We ran DD-RSH-CAM on O on Se's site in As2Se3 (C2/m) (on the 4i site with 3 As neighbours at a mean 2.64 Å) and found that its nearest-neighbour O–As distance, charge state 0 is 1.67 angstrom, its magnitude of the O displacement from its lattice site for defect charge 0 is 0.71 angstrom, its nearest-neighbour O–As distance, charge state -2 is 1.66 angstrom and its magnitude of the O displacement from its lattice site for defect charge -2 is 0.69 angstrom. We ran r²SCAN+rVV10 on O in an interstitial position in zincblende InAs and found that its nearest-neighbour O–As distance, charge state 0 is 1.79 angstrom. We ran DD-RSH-CAM on O in an interstitial position in orthorhombic GeAsSe (Pnna) and found that its nearest-neighbour O–As distance, charge state 0 is 1.79 angstrom and its nearest-neighbour O–Ge distance, charge state -2 is 1.79 angstrom.